Compound  Space group  Method  Average net Bader charge per Tl atom [e]  Average net Bader charge per Pb atom [e]  Average net Bader charge per Dy atom [e]  Average net Bader charge per Br atom [e]
TlPbDyBr6  P-31c  r2SCAN+rVV10  0.73  1.22  2.03  -0.66